1. a-Ga0.9Si0.1O1.55/4H-SiC: r²SCAN with hybrid band edges (remark: a learned potential made the glass; this method failed a lab check: barrier for electrons) conduction band discontinuity (barrier for electrons) -0.673 eV